Calculated properties

With rev-vdW-DF2//r2SCAN+rVV10, we obtain for the reaction MoO2Cl2 → MoO2Cl* + Cl* at a full inhibitor layer of CF3COOH (bound by CF3COOH → C2OF3* + O* + ½ H2; 3.9 per nm²), less one molecule per cell, on clean molybdenum (110) surface (1.54 nm² of surface per supercell) (remark: not checked against measurements) an E(adsorbed products) − E(separated reactants) of -1.34 eV.
With HSE06-D3(BJ)//r2SCAN+rVV10, we obtain for the etch step F2(g) → F (on a further Si) + F (on its neighbour Si), with the surface's Si-Si parted (the first reaction of F2 near the Si-Si dimer bond of (*Si)2(*SiH)SiH; doped with P; P in place of a subsurface Si, two bonds from the site) on Si(100)-(2×1):H with one H on each dimer atom (periodic surface cell, 1.18 nm² in area) (remark: not checked against measurements; the path was followed in a higher electronic state) a reaction energy referenced to the separated reactants of -5.88 eV.
With rev-vdW-DF2, we obtain for the elementary step cyclo[CH2CH2CHCHCH]* → CpH* + H* over Ru(10-11) (remark: not checked against measurements) a reaction energy E_rxn, non-interacting separate adsorbates of -0.63 eV.
Calculations on the reaction WH2Cp2* → WH2(cyclo[CCHCHCHCH])(Cp)* + H* on W(110) with r2SCAN+rVV10//rev-vdW-DF2 (remark: this method puts whole depositions too far uphill) yield a reaction energy E_rxn, non-interacting separate adsorbates of -0.90 eV.
Calculations on the reaction SiClF2* → SiF2* + Cl* on Co/Si-terminated CoSi(100) with r2SCAN+rVV10//rev-vdW-DF2 (remark: not checked against measurements; the slab's lower magnetic state isn't used) yield a reaction energy E_rxn, non-interacting separate adsorbates of 0.20 eV.
With rev-vdW-DF2//r2SCAN+rVV10, we obtain for the reaction [C2H5S]* + Ru(EtCp)2 → EtCp* + [C2H5S]Ru(EtCp) (Ru(EtCp)2 = bis(ethylcyclopentadienyl)ruthenium) at a full inhibitor layer of ethanethiol (bound by EtSH → C2H5S* + ½ H2; 6.1 per nm²) on clean copper (111) surface (1.48 nm² of surface per supercell) (remark: not checked against measurements; a surface atom is drawn up, over an unknown barrier) a reaction energy to the fully separated products, referenced to the separated reactants of 4.03 eV.
With r2SCAN+rVV10, we obtain for the reaction O-H* + Ru(dmpd)2 → O-Ru(dmpd)* + Hdmpd (Ru(dmpd)2 = bis(2,4-dimethylpentadienyl)ruthenium) on a-TiO2 with a surface OH coverage of 4.1 per nm² (1.46 nm² of surface per supercell) (remark: not checked against measurements; one patch of a glass that a learned potential made) an E(adsorbed products) − E(separated reactants) of -1.46 eV, a reaction energy to the fully separated products, referenced to the separated reactants of 0.56 eV and an E_des of the gaseous product of 2.02 eV.
Calculations on the reaction cyclo[C(CH2CH3)CH2CH2CHCH]* → EtCpH* + H* on Ni/Si-terminated NiSi(111) (EtCpH: 1-ethylcyclopentadiene) with optB88-vdW//rev-vdW-DF2 (remark: not checked against measurements) yield a reaction energy E_rxn, non-interacting separate adsorbates of 0.26 eV.
Calculations on the reaction [C2H3O2]* + Zr(NMe2)4 → NMe2* + [C2H3O2]Zr(NMe2)3* (Zr(NMe2)4 = tetrakis(dimethylamido)zirconium) at a full inhibitor layer of acetic acid (bound by AcOH → C2H3O2* + ½ H2; 5.6 per nm²) on clean TiN(100) (1.78 nm² of surface per supercell) with rev-vdW-DF2//r2SCAN+rVV10 (remark: not checked against measurements) yield an E(adsorbed products) − E(separated reactants) of 0.72 eV.
With rev-vdW-DF2, we obtain for the dissociation step *P2 → 2 *P on the (110) facet of CoAl terminated by both Al and Co (remark: not checked against measurements) a reaction energy E_rxn, non-interacting separate adsorbates of -0.78 eV.
With HSE06-D3(BJ)//r2SCAN+rVV10, we obtain for the reaction SiH2(g) + H* → SiH3* (insertion in a surface bond) at a surface Ge atom on hydrogen-covered germanium (110) surface (slab model with a 1.36 nm² lateral cell) (remark: not checked against measurements; a structure isn't fully relaxed) an energy of reaction, from isolated reactants to product of -3.09 eV.
With ωB97M-V//r2SCAN+rVV10, we obtain for the reaction O-H* + Hf(NMe2)4 → O-Hf(NMe2)3* + HNMe2 (Hf(NMe2)4 = tetrakis(dimethylamido)hafnium) at a full inhibitor layer of butyl(dimethylamino)dimethylsilane (bound by SiMe2(nBu)(NMe2) + H* → SiC6H15* + C2H7N; 2.1 per nm²) on a-SiO2 with a surface OH coverage of 4.1 per nm² (1.45 nm² of surface per supercell) (remark: not checked against measurements; one patch of a glass that a learned potential made; the slab has a lower form) an E(adsorbed products) − E(separated reactants) of -1.45 eV and a reaction energy to the fully separated products, referenced to the separated reactants of -0.77 eV.
With RPBE//rev-vdW-DF2, we obtain for SiHF3(ads) → SiHF2(ads) + F(ads) on the Rh(111) surface (remark: not checked against measurements) a reaction energy E_rxn, non-interacting separate adsorbates of 1.06 eV.
With r2SCAN+rVV10, we obtain for the reaction In(CH3)3(g) → In(CH3)2* + CH3* (dissociative adsorption; In(CH3)2 goes to the N rest atom and CH3 to the Al adatom) at an adatom and the nearest rest atom (bare Al and bare N) on clean AlN(000-1)-(2×2) with Al adatoms (slab model with a 1.00 nm² lateral cell) (remark: not checked against measurements) an energy change from the separated reactants to the product, at the best site located of -2.35 eV.
Calculations on the surface reaction Ta(NH)F3* → TaF3* + NH* on the N termination of ε-phase TaN(10-11) with rev-vdW-DF2 (remark: this method puts whole depositions too far uphill) yield a reaction energy E_rxn, non-interacting separate adsorbates of 0.17 eV.
With RPBE//rev-vdW-DF2, we obtain for decomposition of surface-bound BBB to B2* and B* on Ru/Si-terminated CsCl-type RuSi (110) (remark: not checked against measurements; the surface itself rearranges) a reaction energy E_rxn, non-interacting separate adsorbates of 0.67 eV.
Calculations on the reaction SiCl2* → SiCl* + Cl* (decomposition of an adsorbed fragment; the group's Cl moves to a surface Ge atom that is two bonds from its site) bridging the two atoms of one dimer (Ge and Ge) on otherwise clean silicon (001)-(2×1) surface whose top atomic layer is germanium (slab model with a 2.36 nm² lateral cell) with rev-vdW-DF2//r2SCAN+rVV10 (remark: not checked against measurements) yield a reaction energy (ΔE_rxn) of 0.28 eV.
Calculations on the reaction SiH3I* → SiH3* + I* on Si-terminated ZrSi2(021) (axes c < a < b) with rev-vdW-DF2 (remark: not checked against measurements) yield a reaction energy E_rxn, non-interacting separate adsorbates of -1.80 eV.
Calculations on the reaction Rh(Me-amd)(CO)2* + H* → Rh(CO)2* + HMe-amd* on Al/Rh-terminated RhAl(110) (HMe-amd: N,N'-dimethylacetamidine, Me-amd: N,N'-dimethylacetamidinate) with RPBE//rev-vdW-DF2 (remark: this method puts whole depositions too far uphill) yield a reaction energy E_rxn, non-interacting separate adsorbates of -0.04 eV.
With r2SCAN+rVV10//rev-vdW-DF2, we obtain for the surface reaction MoCl5* + Si* → MoCl4* + SiCl* on the Si-terminated Mo5Si3(110) surface (remark: this method puts whole depositions too far uphill; a bond is so stretched that an adsorbate may be little more than its pieces) a reaction energy E_rxn, non-interacting separate adsorbates of -1.02 eV.
With optB88-vdW//rev-vdW-DF2, we obtain for the reaction SiN(CH3)2* → N(CH3)2* + Si* on Si-terminated C54-TiSi2(111) (remark: not checked against measurements; the surface itself rearranges) a reaction energy E_rxn, non-interacting separate adsorbates of -0.18 eV.
With optB88-vdW//r2SCAN+rVV10, we obtain for the reaction [C5H7O2]* + HfCl4 → Cl* + [C5H7O2]HfCl3 at a full inhibitor layer of acetylacetone (enol) (bound by Hacac + NH2* → C5H7O2* + NH3; 3.4 per nm²), less one molecule per cell, on amorphous Si3N4 with 4.3 NH2 and 4.3 NH per nm² (1.16 nm² cell) (remark: not checked against measurements; its edge-sharing tetrahedra may be unusually reactive; one patch of a glass that a learned potential made; the slab has a lower form) an E(adsorbed products) − E(separated reactants) of -0.51 eV.
Calculations on the reaction Zr(NMe2)4 → Zr(NMe2)3* + NMe2* (Zr(NMe2)4 = tetrakis(dimethylamido)zirconium) on a-Al2O3 with a surface OH coverage of 7.2 per nm² (1.11 nm² of surface per supercell) with ωB97M-V//r2SCAN+rVV10 (remark: not checked against measurements; one patch of a glass that a learned potential made; other bonds change too; the slab has a lower form) yield an adsorbed-product state energy with respect to the isolated reactants (with annealing of the surface) of -1.54 eV.
With optB88-vdW//rev-vdW-DF2, we obtain for the reaction Mo(H2O)(NH2)* → Mo(NH2)* + H2O* on Mo/N-terminated β-Mo2N(001) (remark: this method puts whole depositions too far uphill) a reaction energy E_rxn, non-interacting separate adsorbates of 0.27 eV.
With optB88-vdW//rev-vdW-DF2, we obtain for surface decomposition of HCHO* to HCO* + H* on the Si termination of tetragonal-phase MoSi2(112) (remark: not checked against measurements) a reaction energy E_rxn, non-interacting separate adsorbates of 0.25 eV.
Calculations on the reaction Mg (adatom) + In (top layer) → Mg (top layer) + In (adatom) (an adatom's exchange into the top layer) on clean InN(10-10) (1.61 nm² cell) with RPBE//r2SCAN+rVV10 (remark: not checked against measurements) yield a reaction energy (ΔE_rxn) of -1.04 eV and a ΔE_rxn, product at the best site found of -1.32 eV.
Calculations on the reaction BuSH → SBu* + H* (by S-H scission; BuSH = butanethiol) on clean TiC(100) (1.21 nm² of surface per supercell) with optB88-vdW//r2SCAN+rVV10 (remark: not checked against measurements) yield an adsorbed-product state energy with respect to the isolated reactants (with annealing of the surface) of -1.55 eV.
Calculations on the reaction Ni(tmeda)Cl2* + AlCl3* → Ni(tmeda)Cl* + AlCl4* on Al/Ni-terminated NiAl(110) (tmeda: tetramethylethylenediamine) with r2SCAN+rVV10//rev-vdW-DF2 (remark: this method puts whole depositions too far uphill) yield a reaction energy E_rxn, non-interacting separate adsorbates of -0.14 eV.
Calculations on the reaction Br* + H* → HBr(g) (recombinative desorption) at two bonded surface atoms (Ge-Br and Sn-H) on H/Ge(110) surface, H-covered everywhere but the reaction site (slab model with a 1.36 nm² lateral cell) with HSE06-D3(BJ)//r2SCAN+rVV10 with a ωB97M-V cluster correction (remark: not checked against measurements) yield an energy of reaction to the separated products of 1.99 eV, an E_rxn, adsorbed final state, no desorption of 1.62 eV and a desorption energy of the gas-phase product of 0.37 eV.
Calculations on the reaction Pt(MeCp)(CH3)3* → Pt(MeCp)(CH2)(CH3)2* + H* on Pt(111) with optB88-vdW//rev-vdW-DF2 (remark: this method puts whole depositions too far uphill) yield a reaction energy E_rxn, non-interacting separate adsorbates of -1.38 eV.
With r2SCAN+rVV10//rev-vdW-DF2, we obtain for the reaction (Cp)* → cyclo[CCHCHCHCH]* + H* on Si-terminated CoSi2(111) precovered with 2.0 Co(Cp) per nm² (slab area 1.49 × 10⁻¹⁴ cm² per cell) (remark: not checked against measurements) a reaction energy E_rxn, non-interacting separate adsorbates of -0.46 eV.
With optB88-vdW//rev-vdW-DF2, we obtain for the reaction SiN* → N* + Si* on Si-terminated NbSi2(10-12) (remark: not checked against measurements; the surface itself rearranges) a reaction energy E_rxn, non-interacting separate adsorbates of 0.41 eV.